Calculated properties

AsH3 adsorbed on bare Ir(111), coverage 0.98 per nm², intact | rev-vdW-DF2 (remark: at best metastable, as a reacted form is lower in r2SCAN+rVV10) | shortest As_ads–Ir_surf bond distance 2.40 Å